Compound & Space group & System & Theory & Result \\
\hline
MnNb3Se6 (manganese niobium selenide) & No. 182 & neutral Mn vacancy (V_Mn), at the Mn-rich extreme & DFT-r2SCAN & ΔE_f without atomic relaxation 1.49 eV; change in total magnetization -6.5 Bohr magnetons \\
CaYRhPd intermetallic & No. 216 & neutral Y vacancy (V_Y), at the Y-rich extreme & DFT-r2SCAN & ΔE_f without atomic relaxation 4.04 eV; change in total magnetization 0.0 Bohr magnetons \\
Ru9Zn7Sb8 & Fm-3m & neutral Ru vacancy, site 32f at 0.38 0.38 0.38, Ru-rich & DFT-r2SCAN & ΔE_f without atomic relaxation 0.39 eV; change in total magnetization 0.0 Bohr magnetons \\
Zn4InGaO7 (zinc indium gallium oxide) & No. 194 & neutral Zn vacancy (V_Zn), Wyckoff 4e, x = 0, y = 0, z = 0.17, zinc-rich growth conditions & DFT-r2SCAN & ΔE_f without atomic relaxation 6.88 eV \\